At the scattering in proportion to the density of states in r2SCAN with spin-orbit coupling level, L21 SnTiRu2 (temperature: 300) shows a thermoelectric power of the undoped compound at 300 K, with relaxation time inversely proportional to the density of states of 246 μV/K.